Simulation summary

[r2SCAN meta-GGA] L21 AlCo2Cr: net magnetic moment = 0.7 μB per atom [expt.: saturation moment per atom = 0.375 μB (L2_1, polycrystal, annealed 1200 K, 24 h)]
[revPBE] Co4Ru5V [P4/mmm]: net magnetic moment = 0.7 μB per atom